DFT results

When adsorbed atomic Br on the (0001) surface of Ru in P63/mmc (unreconstructed, with the A step (close-packed, with a square microfacet), on the vicinal (01-19) surface with terraces 10.5 Å wide on average, between A and B steps in turn, one Br per 8.1 Å of step, with Br in the terrace's middle, in an hcp hollow, bonded to 3 Ru of the terrace) is calculated with PBEsol (remark: converged only to about 0.04 eV), the change in work function (Φ − Φ_clean) is -0.13 eV.

We ran PBEsol on the Cu adatom on the (100) surface of cubic TiN in Fm-3m, cubic (unreconstructed, with the step along [010], on the vicinal (501) surface with terraces 10.5 Å wide, one Cu per 8.4 Å of step, with Cu in the terrace's middle, bonded to 1 N of the terrace and 2 Ti of the terrace) (remark: converged only to about 0.04 eV) and found that its change in work function (Φ − Φ_clean) is 0.63 eV.

We ran PBEsol on the Ga impurity on the (110) surface of cubic Mo in Im-3m, cubic (unreconstructed, with the step along [1-11], on the vicinal (5 4 -1) surface with terraces 11.5 Å wide, one Ga per 8.1 Å of step, with Ga as an adatom on the terrace) (remark: converged only to about 0.04 eV) and found that its change in work function (Φ − Φ_clean) is -0.05 eV.

We ran PBEsol on the solute Si on the (111) surface of Al in Fm-3m (unreconstructed, with the B step (close-packed, with a triangular microfacet), on the vicinal (332) surface with terraces 13.1 Å wide, one Si per 8.5 Å of step, with Si in place of a top-layer Al atom at the step's foot) (remark: converged only to about 0.04 eV) and found that its change in work function (Φ − Φ_clean) is 0.02 eV.